Simulation summary

- Nb9O21(PO4) [C2]: r2SCAN meta-GGA valence-band separation E_v1 − E_v2 0.00 eV